Crystal	Space group	Case	Functional	Remark	Result
ordered Mg0.5Zn0.5Se	Cmmm	SL with (m, n) = (1, 1)	MACE-MPA-0+D3(BJ) (machine-learned potential)	-	highest zone-centre vibration of the computed cell 304.6 cm⁻¹
SiS2	-	atomically thin sheet, 180°-twisted bilayer, S-on-S stacking	MS1	-	ionization energy 6.70 eV
In2NbVO8	Amm2	SL with (m, n) = (1, 1)	LAK	-	hole mass (harmonic mean over directions) 1.664 m_e
TiMoCN	P-3m1	-	PET-OMat-S (machine-learned potential)	-	elastic constant C44 133.1 GPa; highest zone-centre vibration of the computed cell 701.0 cm⁻¹; Poisson's ratio (Hill average) 0.269; longitudinal speed of sound in a polycrystal 8.296 km/s; transverse speed of sound in a polycrystal 4.667 km/s; elastic Debye temperature 712.8 K
MoNi3	P6_3/mmc	-	r2SCAN	-	computed band gap 0.00 eV
Mg3ZnSe2S2	Pm	2 + 2 superlattice	PBEsol	-	onset of strong absorption (10 per μm) 3.547 eV; reflectance at 589 nm 18.63 %; refractive index at 589 nm 2.519; extinction coefficient at 589 nm 0.001; refractive index at 193 nm 2.184; extinction coefficient at 193 nm 1.540
ZrNi2SiGe	I4mm	SL with (m, n) = (1, 1)	PBEsol	-	formation energy -0.77 eV per atom
ScInTe2	P-6m2	SL with (m, n) = (2, 2)	r2SCAN	-	density of states within about 0.4 eV of the Fermi level 0.281 states/eV per atom
FeCo2Ir2ZnGa2	P4mm	1 + 1 superlattice	HISS	-	magnetic moment 0.76 μB per atom
ordered Al0.5Ga0.5N	P3m1	SL with (m, n) = (3, 3)	PET-MAD-S 1.6 (machine-learned potential)	-	elastic Debye temperature 750.4 K
TiRhCu4	F-43m	-	r2SCAN+rVV10	-	volume 12.4 Å³ per atom
NbRu2Al	P4/mmm	-	revTPSS	-	computed band gap 0.00 eV
CsBiS2	R3m	-	PBEsol	-	formation energy -0.81 eV per atom
W4B3C3	Amm2	SL with (m, n) = (1, 1)	WC	doubtful: the cells may differ in a second way, such as a distortion that only some of them made, so their differences needn't come from the stated change	density of states within about 0.4 eV of the Fermi level 0.368 states/eV per atom
Cs2NiRhS4	P2/m	1 + 1 superlattice	HISS	-	computed band gap 0.00 eV
Heusler TaCo2Al	-	-	r2SCAN	-	density of states within about 0.4 eV of the Fermi level 0.223 states/eV per atom; spin polarisation near the Fermi level 96.62 %; shear modulus (Hill average) 121.0 GPa; Young's modulus (Hill average) 305.5 GPa; elastic constant C11 334.6 GPa; elastic constant C12 153.8 GPa